| Compound | Symmetry | Theory | Theoretical electronic band gap [eV] |
|---|---|---|---|
| TiNbC2 | P4/mmm | PBEsol+SOC | 0.00 |